First-principles data

Ca2GeS4 [P2_1/m], -1.2% uniaxial strain along [001] | r2SCAN | energy difference ΔE with respect to the unstrained lattice 0.835 meV atom⁻¹ | longitudinal stress in uniaxial tension (+) or compression (−) -0.897 GPa
Zr5Tl [Cmmm], +2.4% biaxial strain in the (010) plane, other dimensions held | PET-OMAD-S (machine-learned potential) | energy difference ΔE with respect to the unstrained lattice 14.44 meV atom⁻¹ | average in-plane stress (tensile positive) 4.219 GPa
LaNiSb [P6_3/mmc], +1.2% biaxial strain in the (10-10) plane | PET-OMat-S (machine-learned potential) | energy difference ΔE with respect to the unstrained lattice 2.432 meV atom⁻¹ | average in-plane stress (tensile positive) 1.273 GPa
InGa6As3Sb4 [R3m], -3% biaxial strain in the (0001) plane, other dimensions held | SevenNet-l3i5+D3(BJ) (machine-learned potential) | energy difference ΔE with respect to the unstrained lattice 20.65 meV atom⁻¹ | average in-plane stress (tensile positive) -4.514 GPa
HfGeO4 [I41/a], +2.25% shear strain between [110] and [001] | r2SCAN | energy difference ΔE with respect to the unstrained lattice 1.385 meV atom⁻¹ | shear stress τ 1.888 GPa
La3TaS7 [Cmcm], +2% biaxial strain in the (001) plane | PET-OMAD-S+D3(BJ) (machine-learned potential) | energy difference ΔE with respect to the unstrained lattice 5.854 meV atom⁻¹ | average in-plane stress (tensile positive) 2.010 GPa
VNiSi [Pnma], +2.4% uniaxial strain along [001], other dimensions held | MACE-MPA-0 (machine-learned potential) | energy difference ΔE with respect to the unstrained lattice 6.425 meV atom⁻¹ | longitudinal stress in uniaxial tension (+) or compression (−) 6.843 GPa
Sn4Ge4SeSTe6 [P-1], +1.2% biaxial strain in the (001) plane | PET-MAD-S 1.6 (machine-learned potential) | energy difference ΔE with respect to the unstrained lattice 2.167 meV atom⁻¹ | average in-plane stress (tensile positive) 1.020 GPa
In2Al4P3Sb3 [P3m1], -3% biaxial strain in the (0001) plane | PET-MAD-S 1.6 (machine-learned potential) | energy difference ΔE with respect to the unstrained lattice 18.47 meV atom⁻¹ | average in-plane stress (tensile positive) -3.859 GPa
RbKC2O2 [Cmcm], +3% uniaxial strain along [010] | PBEsol | energy difference ΔE with respect to the unstrained lattice 3.264 meV atom⁻¹ | longitudinal stress in uniaxial tension (+) or compression (−) 2.067 GPa
MnFe2Co2 [Fmm2], +1.12% shear strain between [010] and [001] | SevenNet-0 (machine-learned potential) (remark: doubtful: it relaxed to a cell whose proportions differ from the given one's by over 8%) | energy difference ΔE with respect to the unstrained lattice -0.036 meV atom⁻¹ | shear stress τ -0.085 GPa
α-nitrogen (N), -3.6% uniaxial strain along [110] | rev-vdW-DF2 | energy difference ΔE with respect to the unstrained lattice 0.145 meV atom⁻¹ | longitudinal stress in uniaxial tension (+) or compression (−) -0.097 GPa
SnSiO4 [Cc], +1.5% shear strain between [001] and [010] | PET-MAD-S 1.6 (machine-learned potential) | energy difference ΔE with respect to the unstrained lattice 0.317 meV atom⁻¹ | shear stress τ 0.353 GPa
W2Co3PtNi2 [Pmm2], +1.5% uniaxial strain along [001], other dimensions held | PET-OMat-S (machine-learned potential) | energy difference ΔE with respect to the unstrained lattice 3.145 meV atom⁻¹ | longitudinal stress in uniaxial tension (+) or compression (−) 5.205 GPa
Cd6S2Se3Te [Cm], -1.6% biaxial strain in the (001) plane | MACE-MPA-0 (machine-learned potential) | energy difference ΔE with respect to the unstrained lattice 2.470 meV atom⁻¹ | average in-plane stress (tensile positive) -0.832 GPa
TaP [I41md], +3% biaxial strain in the (100) plane, other dimensions held | r2SCAN | energy difference ΔE with respect to the unstrained lattice 39.05 meV atom⁻¹ | average in-plane stress (tensile positive) 12.60 GPa
Na3Sc3Ga2N6 [P-6], +0.8% biaxial strain in the (0001) plane | SevenNet-l3i5 (machine-learned potential) | energy difference ΔE with respect to the unstrained lattice 0.613 meV atom⁻¹ | average in-plane stress (tensile positive) 0.875 GPa
HfZr3NbN5 [Imm2], +2.25% shear strain between [001] and [010] | PET-OMat-S (machine-learned potential) | energy difference ΔE with respect to the unstrained lattice 1.506 meV atom⁻¹ | shear stress τ 1.822 GPa
NaAlSe2 [I-42d], -1.6% uniaxial strain along [110] | PET-OMat-S+D3(BJ) (machine-learned potential) (remark: doubtful: it relaxed to a cell whose proportions differ from the given one's by over 8%) | energy difference ΔE with respect to the unstrained lattice -0.853 meV atom⁻¹ | longitudinal stress in uniaxial tension (+) or compression (−) 0.608 GPa
Sc6AsN5 [P31m], +1% biaxial strain in the (0001) plane, other dimensions held | PBEsol | energy difference ΔE with respect to the unstrained lattice 2.591 meV atom⁻¹ | average in-plane stress (tensile positive) 2.931 GPa
InScZnO4 [R3m], -2% biaxial strain in the (0001) plane | r2SCAN | energy difference ΔE with respect to the unstrained lattice 11.71 meV atom⁻¹ | average in-plane stress (tensile positive) -7.459 GPa
Ni2GeS4 [Fd-3m], -3% biaxial strain in the (001) plane | PBEsol (remark: doubtful) | energy difference ΔE with respect to the unstrained lattice 4.615 meV atom⁻¹
Zr2Si [I4/mcm], +1.5% uniaxial strain along [001] | MACE-MPA-0 (machine-learned potential) | energy difference ΔE with respect to the unstrained lattice 2.093 meV atom⁻¹ | longitudinal stress in uniaxial tension (+) or compression (−) 2.287 GPa
ilmenite-type CuVO3 [R-3], +1.5% uniaxial strain along [0001] | PBEsol | energy difference ΔE with respect to the unstrained lattice 0.839 meV atom⁻¹ | longitudinal stress in uniaxial tension (+) or compression (−) 2.341 GPa